DFT results

Cu2GeO2 [C2/c] was studied in DFT (r2SCAN), where its enthalpy of formation equals -0.75 eV per atom.